Calculated properties

With DFT (r2SCAN), we obtain for substitutional Cu on the Co sublattice at the Σ9 (221)[1-10] symmetric tilt boundary of CaF2-type CoSi<sub>2</sub> (solute on the roomiest Co site, 1.27 nm² of boundary per solute atom) (remark: not checked against measurements) a solute segregation energy, referenced to a substitutional site in bulk CoSi<sub>2</sub> (negative values favour segregation) of -0.01 eV.

With DFT (r2SCAN), we obtain for substitutional Mo on the Si site at the Si-terminated CoSi<sub>2</sub>(111)/β-Si<sub>3</sub>N<sub>4</sub>(0001) coincidence interface (1 solute per 0.49 nm², 4:1 surface unit cell match, twist angle 0°, Si<sub>3</sub>N<sub>4</sub> strain -1.2% and -1.2%) (remark: not checked against measurements; an idealized interface, with no sites tried inside the Si3N4; depends on the coverage, as the cell is narrow) a ΔE<sub>seg</sub> for the lowest-energy segregation site, bulk CoSi<sub>2</sub> substitutional reference (negative = attractive) of -0.15 eV.